| compound | space group | system | theory | remark | isotropic ¹¹B hyperfine coupling a [MHz] | axial ¹¹B hyperfine coupling b (A∥ = a + 2b) [MHz] |
|---|---|---|---|---|---|---|
| BN | F-43m | Zn on B's site, charge +1, spin 1, about C3v symmetry, nucleus: B with 4 N at 1.56 to 1.57 Å, 2.8 Å from the atom with the most spin, mean of 3 alike | r2SCAN on HSE06 geometries | in a test radical the isotropic part was over 25% off the all-electron value | -2.38 | 0.22 |